With r²SCAN on r²SCAN+rVV10 geometries, we obtain for an unsupported (001) nanosheet comprising 6 cationic layers of antipolar Pbca-ZrO₂ (orientation given for a 10.1 × 5.3 × 5.1 Å bulk cell, uncapped, lanthanum doping in the second cation plane, 2 La in place of Zr with 1 oxygen vacancy per 53 Å² cell) (remark: not checked against measurements) a solution energy (taking up hexagonal La2O3 and giving off monoclinic ZrO2) of -0.297 eV per La and a change on doping in the vacuum-level step (face near the dopants minus far face) of 1.29 eV.